Computed values

Q: What does WC give for ordered Hf0.5Zr0.5O2 in R-3m?
A: The theoretical band gap E_g is 3.39 eV.

Task: estimate the DFT-LDA result for monoclinic zirconia.
Answer: Voigt–Reuss–Hill shear modulus 93.58 GPa, Hill-averaged Young's modulus 236.2 GPa, Poisson's ratio (Voigt–Reuss–Hill average) 0.262, longitudinal sound speed in the polycrystalline material 6.957 km/s and polycrystalline transverse sound velocity 3.952 km/s
When ZrO2 (P21/c) is measured, the shear modulus is 97 GPa (monoclinic, polycrystal, extrapolated to zero porosity), the Young's modulus is 240 GPa (monoclinic, ceramic) and the Poisson's ratio is 0.3 (monoclinic, ceramic). When ZrO2 (phase not stated) is measured, the longitudinal speed of sound is 7020 m/s (ceramic, sample density 5.70 g/cm3) and the transverse speed of sound is 3660 m/s (ceramic, sample density 5.70 g/cm3).

Q: What does LDA+U give for Na2FeO3 in Cmc21?
A: The theoretical direct band gap is 0.661 eV.

Q: What does HSE06 hybrid DFT give for Pb3Sn2S5 in C2/m?
A: The theoretical band gap E_g is 0.29 eV.

Task: estimate the GGA-PBE result for a two-dimensional (2D) nanosheet of molybdenum dibromide dioxide (biaxially strained in plane by +1%) (remark: doubtful).
Answer: longest center-to-vertex distance in the Mo coordination polyhedron 1.750 angstrom

Q: What does GGA-PBE give for Pt4Pd in R-3m ((0001) in-plane biaxial strain of -0.8%)?
A: The strain perpendicular to the (0001) plane is 0.914 %.

Q: What does SevenNet-0 (machine-learned potential) give for Hf2TaNbN4 in Pmm2?
A: The enthalpy of formation is -1.43 eV/atom.

Task: estimate the GGA-PBEsol result for ordered Sn0.5Si0.5C in P3m1.
Answer: enthalpy of formation 0.40 eV/atom